Crystal, Space group, Theory, Electric field gradient Vzz at Nb [×10²¹ V/m²], Niobium electric field gradient (EFG) asymmetry parameter, Size of the Nb NMR quadrupolar coupling CQ [MHz], Highest-frequency Nb NQR line [MHz], Electric field gradient Vzz at Sn [×10²¹ V/m²], tin electric field gradient (EFG) asymmetry parameter
NbRuSn, P-62m, DFT-r2SCAN, 6.28, 0.85, 48.6, 7.60, 14.3, 0.20